{"formula": "Ba-Pt-Au-Al compound Ba₂PtAuAl₄", "sg": "Amm2", "xc": "PET-OMAD-S (machine-learned potential)", "remark": "without LO-TO splitting", "top optical phonon [cm⁻¹]": 345}
{"formula": "ordered Hg₀.₄Zn₀.₆S", "sg": "Imm2", "xc": "PET-OMat-S (machine-learned potential)", "remark": "without LO-TO splitting", "top optical phonon [cm⁻¹]": 306}
{"formula": "cesium silver bismuth chloride CsAgBiCl₆", "sg": "C2", "xc": "PBEsol", "remark": "without LO-TO splitting", "top optical phonon [cm⁻¹]": 254}
{"formula": "Y-Pd-Al compound Y₃Pd₂Al", "sg": "P4/mmm", "xc": "SevenNet-l3i5 (machine-learned potential)", "remark": "without LO-TO splitting", "top optical phonon [cm⁻¹]": 238}
{"formula": "Ca2MgS3", "sg": "Immm", "xc": "WC", "remark": "without LO-TO splitting", "top optical phonon [cm⁻¹]": 280}
{"formula": "Ba-Sr-Pt compound Ba₃Sr₂Pt", "sg": "Immm", "xc": "PBEsol", "remark": "without LO-TO splitting", "top optical phonon [cm⁻¹]": 106}
{"formula": "Zr-Ni-Bi compound Zr₄NiBi₂", "sg": "I4/mcm", "xc": "PBEsol", "remark": "without LO-TO splitting", "top optical phonon [cm⁻¹]": 274}
{"formula": "Li4SrBi2", "sg": "R-3m", "xc": "PET-MAD-S 1.6 (machine-learned potential)", "remark": "without LO-TO splitting", "top optical phonon [cm⁻¹]": 357}
{"formula": "Mg-Au-Ag compound Mg₃AuAg₂", "sg": "P4/mmm", "xc": "EAM (force field)", "remark": "without LO-TO splitting", "top optical phonon [cm⁻¹]": 280}
{"formula": "W-Mo-Cr compound WMo₂Cr", "sg": "P4/mmm", "xc": "PBEsol", "remark": "without LO-TO splitting", "top optical phonon [cm⁻¹]": 262}
{"formula": "Fe-Co-Ni compound FeCo₄Ni₄", "sg": "I4/mmm", "xc": "PET-OMat-S (machine-learned potential)", "remark": "without LO-TO splitting", "top optical phonon [cm⁻¹]": 268}
{"formula": "KCaClBr2", "sg": "Cmcm", "xc": "SevenNet-0 (machine-learned potential)", "remark": "without LO-TO splitting", "top optical phonon [cm⁻¹]": 212}
{"formula": "Mn-Co-Ga compound MnCo₃Ga₂", "sg": "Cmmm", "xc": "r²SCAN", "remark": "doubtful; without LO-TO splitting", "top optical phonon [cm⁻¹]": 295}
{"formula": "manganese iron germanide MnFe₂Ge", "sg": "F4̄3m", "xc": "PET-OMat-S (machine-learned potential)", "remark": "without LO-TO splitting", "top optical phonon [cm⁻¹]": 253}
{"formula": "Ti-Ag-Al compound Ti₂AgAl₃", "sg": "Cmmm", "xc": "EAM (force field)", "remark": "doubtful: it relaxed to a cell whose proportions differ from the given one's by over 8%; without LO-TO splitting", "top optical phonon [cm⁻¹]": 276}
{"formula": "Zr-Ti-Mo-Pd compound ZrTiMoPd", "sg": "F4̄3m", "xc": "SevenNet-0 (machine-learned potential)", "remark": "without LO-TO splitting", "top optical phonon [cm⁻¹]": 153}